First-principles data

| crystal | space group | system | method | remark | result |
|---|---|---|---|---|---|
| CrCuAl2 | P4/mmm | v_Cr^× center, relative to the pure elements, supercell of 32 atoms | r²SCAN | - | E_f 0.2 eV |
| BaSrPt2Te2 | Imm2 | - | HSE06 | - | ΔE_mix vs. P63/mmc BaPtTe and P63/mmc SrPtTe 8.532 meV atom⁻¹ |
| Ni3Fe | P63/mmc | Mn_Fe center, substituted fraction x = 1/6 | HSE06 | doubtful: it includes the strain energy of another functional's geometry | energy of substitution -0.4 eV |
| PtAgBi2O6 | R3 | v_O^× center (4-fold site), supercell of 30 atoms | r²SCAN | - | density of electronic states g(E) within roughly 0.4 eV on either side of the Fermi level 0.321 states/eV per atom |
| MgHf4InN2 | P-6m2 | - | r²SCAN | - | V/N 17 A^3/atom |
| RuSn2 | I4/mcm | Fe_Ru center, substituted fraction x = 1/8 | PBEsol | - | density of electronic states g(E) within roughly 0.4 eV on either side of the Fermi level 0.655 states/eV per atom; spin polarization ratio near the Fermi energy -10.82 %; net magnetic moment of the simulation cell (spin only) 2.469 Bohr magnetons; largest local magnetic moment (spin contribution) 2.268 Bohr magnetons |
| SnHg3S4 | I-42m | (100) surface, 9.0 Å film | r²SCAN | - | mean nearest-neighbor separation 2.430 Å; film thickness measured between the outermost atomic centers 8.903 Å; shortest interatomic distance d_min 2.336 Å |
| Ti6Al2N | P-3m1 | Ge_Al center, substituted fraction x = 1/6 | HISS | doubtful: the cells may differ in a second way, such as a distortion that only some of them made, so their differences needn't come from the stated change | density of electronic states g(E) within roughly 0.4 eV on either side of the Fermi level 0.527 states/eV per atom |
| Na2ZnPH | P21/m | (010) surface, 9.9 Å film | LDA | - | ionization energy 4.2 eV |
| IrPd5 | P-6m2 | Pt_Pd center (site 2 of 3), substituted fraction x = 1/45 | HSE06 | doubtful: it includes the strain energy of another functional's geometry | energy of substitution -0.1 eV |
| V3W3N4 | P4mm | - | PBEsol+DMFT | - | maximum PM-phase persistent d-shell moment 0.176 Bohr magnetons; largest instantaneous d-shell moment m_inst 1.745 Bohr magnetons; quasiparticle mass enhancement factor m*/m_b 1.217 |
| SrIrSi | P213 | As_Si center, substituted fraction x = 1/8 | PBEsol | - | density of electronic states g(E) within roughly 0.4 eV on either side of the Fermi level 0.562 states/eV per atom |